fluorine substituting for oxygen in amorphous indium gallium oxide with In:Ga = 2:1, oxygen site, original nearest neighbors: Ga 1.83 Å, In 2.03 Å, In 2.11 Å
functional: HSE06 (relaxed in HSE06)
remark: a learned potential made the glass; not checked against measurements; one site in one model
Fermi level, counted upwards from the conduction band minimum, at which the ion takes two electrons and parts into a neutral O vacancy and a distant ion (charge +1): 0.79 eV

substitutional chlorine impurity (Cl_O) in amorphous In-Ga-Zn-O of composition In:Ga:Zn = 3:1:1, site: O, original bonds: O–Ga 1.85 Å, O–Ga 1.95 Å, O–In 2.16 Å
functional: HSE06 (relaxed in HSE06)
remark: a learned potential made the glass; not checked against measurements; one site in one model
Fermi level, counted upwards from the conduction band minimum, at which the ion takes two electrons and parts into a neutral O vacancy and a distant ion (charge +1): 1.17 eV

fluorine substituting for oxygen in amorphous indium zinc oxide with In:Zn = 1:3, O site with d(O–Zn) = 2.02 Å and d(O–In) = 2.11, 2.11, 2.45 Å in the defect-free cell
functional: HISS
remark: a learned potential made the glass; not checked against measurements; one site in one model
Fermi level, counted upwards from the conduction band minimum, at which the ion takes two electrons and parts into a neutral O vacancy and a distant ion (charge +1): 0.78 eV

F on O's site in amorphous In-Ga-Zn oxide (In:Ga:Zn = 3:2:1), at an O site originally bonded to Ga at 1.97 Å, In at 2.12 Å, In at 2.19 Å, In at 2.22 Å
functional: hybrid DFT (HSE06)
remark: a learned potential made the glass; not checked against measurements; one site in one model
Fermi level, counted upwards from the conduction band minimum, at which the ion takes two electrons and parts into a neutral O vacancy and a distant ion (charge +1): 0.73 eV

substitutional fluorine impurity (F_O) in amorphous In-Ga-Zn-O of composition In:Ga:Zn = 10:1:1, average over 3 substitutional sites, each replaced O with 3 neighbouring In atoms
functional: hybrid DFT (HSE06)
remark: a learned potential made the glass; not checked against measurements; the sites that gave a value needn't be typical; some of the neutral vacancies are shallow in r2SCAN, and may ionise in a larger cell
Fermi level, counted upwards from the conduction band minimum, at which the ion takes two electrons and parts into a neutral O vacancy and a distant ion (charge +1): 0.82 eV

substitutional fluorine impurity (F_O) in amorphous In-Ga-Zn-O of composition In:Ga:Zn = 4:2:3, O site, original bond lengths 1.80 Å (Ga), 1.89 Å (Zn), 2.14 Å (In)
functional: HISS
remark: a learned potential made the glass; not checked against measurements; one site in one model
Fermi level, counted upwards from the conduction band minimum, at which the ion takes two electrons and parts into a neutral O vacancy and a distant ion (charge +1): 0.32 eV

chlorine substituting for oxygen in amorphous gallium zinc oxide with Ga:Zn = 2:1, on the oxygen site formerly bound to gallium at 1.94 and 2.13 Å and to zinc at 1.97 and 1.98 Å
functional: hybrid DFT (HSE06)
remark: a learned potential made the glass; not checked against measurements; one site in one model
Fermi level, counted upwards from the conduction band minimum, at which the ion takes two electrons and parts into a neutral O vacancy and a distant ion (charge +1): -0.10 eV

substitutional chlorine impurity (Cl_O) in amorphous In-Ga-Zn-O of composition In:Ga:Zn = 5:1:3, O site with d(O–Zn) = 2.10 Å and d(O–In) = 2.10, 2.12, 2.33 Å in the defect-free cell
functional: DD-PBE0
remark: a learned potential made the glass; not checked against measurements; one site in one model; includes a lasting rearrangement of the glass
Fermi level, counted upwards from the conduction band minimum, at which the ion takes two electrons and parts into a neutral O vacancy and a distant ion (charge +1): 0.63 eV

fluorine substituting for oxygen in amorphous indium zinc oxide with In:Zn = 2:1, O site originally coordinated by three In at 2.09, 2.22 and 2.25 Å and one Zn at 2.47 Å
functional: hybrid DFT (HSE06)
remark: a learned potential made the glass; not checked against measurements; one site in one model; includes a lasting rearrangement of the glass
Fermi level, counted upwards from the conduction band minimum, at which the ion takes two electrons and parts into a neutral O vacancy and a distant ion (charge +1): 0.60 eV

substitutional chlorine impurity (Cl_O) in amorphous In-Ga-Zn-O of composition In:Ga:Zn = 1:3:2, host O site with Ga/Zn/Ga/Zn neighbours originally at 1.84/1.98/2.01/2.16 Å
functional: DFT (r2SCAN)
remark: a learned potential made the glass; not checked against measurements; one site in one model; a lower form of another sort isn't counted
Fermi level, counted upwards from the conduction band minimum, at which the ion takes two electrons and parts into a neutral O vacancy and a distant ion (charge +1): 0.26 eV

substitutional fluorine impurity (F_O) in amorphous InGaZnO4, O position, pre-defect bond distances (Å): 1.85 (Ga), 2.05 (Zn), 2.16 (In), 2.55 (In)
functional: DFT (r2SCAN)
remark: a learned potential made the glass; not checked against measurements; one site in one model
Fermi level, counted upwards from the conduction band minimum, at which the ion takes two electrons and parts into a neutral O vacancy and a distant ion (charge +1): 0.78 eV

F on O's site in amorphous In-Ga oxide (In:Ga = 1:5), at an O site originally bonded to Ga at 1.84 Å, Ga at 1.90 Å, Ga at 1.98 Å
functional: HISS
remark: a learned potential made the glass; not checked against measurements; one site in one model
Fermi level, counted upwards from the conduction band minimum, at which the ion takes two electrons and parts into a neutral O vacancy and a distant ion (charge +1): 0.22 eV

F on O's site in amorphous In-Ga-Zn oxide (In:Ga:Zn = 1:3:6), at an O site originally bonded to Ga at 1.82 Å, Ga at 1.83 Å, Zn at 1.98 Å
functional: HSE06 (relaxed in HSE06)
remark: a learned potential made the glass; not checked against measurements; one site in one model
Fermi level, counted upwards from the conduction band minimum, at which the ion takes two electrons and parts into a neutral O vacancy and a distant ion (charge +1): -0.05 eV

substitutional chlorine impurity (Cl_O) in amorphous In-Ga-Zn-O of composition In:Ga:Zn = 2:1:2, oxygen site, original nearest neighbors: Zn 1.98 Å, In 2.08 Å, In 2.09 Å
functional: DD-PBE0
remark: a learned potential made the glass; not checked against measurements; one site in one model
Fermi level, counted upwards from the conduction band minimum, at which the ion takes two electrons and parts into a neutral O vacancy and a distant ion (charge +1): -0.02 eV

substitutional chlorine impurity (Cl_O) in amorphous Ga2O3, O site, first-shell Ga at 1.86, 1.94, 2.05 and 2.08 Å in the undefected cell
functional: HISS
remark: a learned potential made the glass; not checked against measurements; one site in one model; includes a lasting rearrangement of the glass; a lower form of another sort isn't counted
Fermi level, counted upwards from the conduction band minimum, at which the ion takes two electrons and parts into a neutral O vacancy and a distant ion (charge +1): -0.82 eV

substitutional fluorine impurity (F_O) in amorphous In2O3, O site, first-shell In at 2.12, 2.12, 2.18 and 2.25 Å in the undefected cell
functional: DD-PBE0
remark: a learned potential made the glass; not checked against measurements; one site in one model
Fermi level, counted upwards from the conduction band minimum, at which the ion takes two electrons and parts into a neutral O vacancy and a distant ion (charge +1): 0.78 eV

chlorine substituting for oxygen in amorphous gallium zinc oxide with Ga:Zn = 5:1, O site originally coordinated by two Ga at 1.90 and 1.92 Å and two Zn at 2.01 and 2.12 Å
functional: hybrid DFT (HSE06)
remark: a learned potential made the glass; not checked against measurements; one site in one model
Fermi level, counted upwards from the conduction band minimum, at which the ion takes two electrons and parts into a neutral O vacancy and a distant ion (charge +1): -0.25 eV

fluorine substituting for oxygen in amorphous indium gallium oxide with In:Ga = 1:2, oxygen site, original nearest neighbors: Ga 1.83 Å, In 2.06 Å, In 2.15 Å
functional: hybrid DFT (HSE06)
remark: a learned potential made the glass; not checked against measurements; one site in one model; it settled at another place or with other bonds; includes a lasting rearrangement of the glass
Fermi level, counted upwards from the conduction band minimum, at which the ion takes two electrons and parts into a neutral O vacancy and a distant ion (charge +1): 0.15 eV

fluorine substituting for oxygen in amorphous gallium zinc oxide with Ga:Zn = 1:1, site: O, original bonds: O–Ga 1.84 Å, O–Ga 1.89 Å, O–Zn 1.91 Å
functional: HISS
remark: a learned potential made the glass; not checked against measurements; one site in one model; includes a lasting rearrangement of the glass
Fermi level, counted upwards from the conduction band minimum, at which the ion takes two electrons and parts into a neutral O vacancy and a distant ion (charge +1): -0.20 eV

fluorine substituting for oxygen in amorphous indium zinc oxide with In:Zn = 1:1, O site, first-shell In at 2.10, 2.14, 2.17 and 2.18 Å in the undefected cell
functional: HSE06 (relaxed in HSE06)
remark: a learned potential made the glass; not checked against measurements; one site in one model
Fermi level, counted upwards from the conduction band minimum, at which the ion takes two electrons and parts into a neutral O vacancy and a distant ion (charge +1): 0.55 eV

chlorine substituting for oxygen in amorphous indium zinc oxide with In:Zn = 1:5, O site originally coordinated by two Zn at 1.98 and 2.01 Å and two In at 2.16 and 2.23 Å
functional: DFT (r2SCAN)
remark: a learned potential made the glass; not checked against measurements; one site in one model; may include the glass's own relaxation
Fermi level, counted upwards from the conduction band minimum, at which the ion takes two electrons and parts into a neutral O vacancy and a distant ion (charge +1): 1.11 eV

substitutional fluorine impurity (F_O) in amorphous In-Ga-Zn-O of composition In:Ga:Zn = 2:1:1, oxygen site, original nearest neighbors: Ga 1.87 Å, In 2.10 Å, In 2.25 Å
functional: DD-PBE0
remark: a learned potential made the glass; not checked against measurements; one site in one model
Fermi level, counted upwards from the conduction band minimum, at which the ion takes two electrons and parts into a neutral O vacancy and a distant ion (charge +1): 0.46 eV

fluorine substituting for oxygen in amorphous indium gallium oxide with In:Ga = 1:1, oxygen site, original nearest neighbors: Ga 1.83 Å, In 2.09 Å, In 2.10 Å
functional: HISS
remark: a learned potential made the glass; not checked against measurements; one site in one model; includes a lasting rearrangement of the glass
Fermi level, counted upwards from the conduction band minimum, at which the ion takes two electrons and parts into a neutral O vacancy and a distant ion (charge +1): 0.65 eV